DFT results

Compound; Space group; Theory; Compression modulus [GPa]
Au2CdPbS2Se2; Fmm2; DFT (PBEsol); 60
iridium bismuth telluride IrBiTe; Pca21; PET-MAD-S 1.6 (machine-learned potential); 112
intermetallic Ba2CaBi2; P-3m1; PET-OMAD-S (machine-learned potential); 25
magnesium zirconium nitride MgZr3N; Pm-3m; DFT (PBEsol); 136
hafnium molybdenum nitride HfMoN; P4/nmm; HSE06 hybrid DFT; 276
PbSi5C6; Pmm2; HISS; 221
LaTeF; P63/mmc; PET-MAD-S 1.6 (machine-learned potential); 69
ordered Hf0.5Ti0.5Nb3; Cmmm; DFT (PBEsol); 160
lanthanum silver antimonide LaAgSb; P-6m2; HSE06 hybrid DFT; 69
YRh2PtB; P4/mmm; DFT (PBEsol); 203
ZnGeAsSb; Cc; PET-MAD-S 1.6 (machine-learned potential); 57
intermetallic Mg2AgZnHg2; C2/m; PET-MAD-S 1.6 (machine-learned potential); 66